Computed values

When orthorhombic TiCrO₂Br₂ (space group #25) is calculated with DFT (LDA) (remark: doubtful: it includes the strain energy of another functional's geometry), the E_f is -2.1 eV per atom.